DFT results

thallium zinc sulfide (Tl2Zn3S4) (Ibam) by r²SCAN -> net spin moment 0.0 Bohr magnetons per atom
B2 MgRh, (210) face by GGA-PBE -> surface energy σ 1.7 J/m2
Cs3 F2 O6 Tl1 V2 (P-3m1) by r²SCAN -> hole self-trapping energy 1.20 eV, energy of the self-trapped hole level above the valence band maximum 2.50 eV
Ba4 Ge4 H1 (Pmc21) by r2SCAN+rVV10 -> density 5.32 g/cm^3, decomposition energy (negative if stable) 2 meV/atom, E_coh per atom 3.77 eV/atom, DOS at the Fermi level 0.11 per eV per atom
Si: the Si(001) surface with 1 Cl, 2 F and 1 H added, structure 5ad541 by PBEsol -> energy relative to the initial configuration -1.77 eV
CuGa3S5 (C2) by r²SCAN -> net spin moment 0.0 Bohr magnetons per atom
NaLa8H8S6 (R3m) by r²SCAN -> ΔH_f -1.6 eV/atom
As-doped (10^18.2 cm⁻³) ZnTe alloyed with 10% CdTe and grown at 800 °C with an anion share of 0.4 by HSE (33% exact exchange) defect energies in mass action -> log₁₀ of the valence-band hole concentration in cm⁻³ 18.01, log10 of the number of compensating elementary charges per cm³ 14.02, dopant chemical potential relative to saturation -0.378 eV